First-principles data

RuCo2NiSi4 (space group R-3m, rhombohedral), -3.6% strain along [11-20], no Poisson relaxation
functional: PBE
⟨d_NN⟩: 2.372 Å
shortest Si–neighbor distance in the first coordination shell: 2.351 Å
longest Si–neighbour distance in the first coordination sphere: 2.961 Å